Calculated properties

crystal, space group, method, remark, mixing enthalpy with respect to Pmma NbRh and Pmma NbCo [meV per atom]
RhCo3Nb4, Fmm2, r2SCAN+rVV10, doubtful: the cell and its end members may not have kept one structure, 31.17